Q: What does transition-state theory on HSE06-D3(BJ)//r²SCAN+rVV10 give for the reaction [C6H7N]* + HfCl4 → [C6H7N]·HfCl4 at a full inhibitor layer of aniline (bound by aniline → aniline*; 3.3 per nm²) on amorphous HfO2 bearing 6.7 fluorine atoms per square nanometer (A = 1.19 nm², P = 10 Pa) (remark: not checked against measurements; an unconfirmed saddle; one patch of a glass that a learned potential made; the slab has a lower form; with estimated vibrations)?
A: The log10 of the net rate per site in s⁻¹, ignoring competing reactions (150 °C) is -4.6, the log10 of the net rate per site in s⁻¹, ignoring competing reactions (250 °C) is -2.7 and the log10 of the net rate per site in s⁻¹, ignoring competing reactions (350 °C) is -1.5.